trigonal Ac1 Ga1 N2 (P3_121); DFT (r2SCAN); volume 16 Å³/atom